Simulation summary

La-Mg-In compound La$_{8}$Mg$_{2}$In [C2/m] by r2SCAN => perceptual lightness L* 86, colour parameter a* -1, b* (CIELAB color) 2, colour coordinate C* (CIELAB) 2